Calculated properties

At the r2SCAN+rVV10 on rescaled PBEsol geometries level, adsorbed atomic O on the (111) surface of Pt (space group Fm-3m) (unreconstructed, with the B step (close-packed, with a triangular microfacet), on the vicinal (332) surface with terraces 12.8 Å wide, one O per 8.3 Å of step, with O at the step, bonded to 2 Pt of the step's edge) (remark: not checked against measurements) shows an energy relative to its best terrace site of 0.02 eV.
At the RPBE on rescaled PBEsol geometries level, adsorbed N* on the (111) facet of Cu (copper) (space group Fm3̄m) (unreconstructed vicinal (557) surface with A-type steps (close-packed, square microfacet), terrace width 12.4 Å, one N per 7.6 Å of step length, N in the hcp hollow site at the terrace center, bound to 3 terrace Cu atoms) (remark: not checked against measurements) shows an energy relative to its best terrace site of 0.09 eV.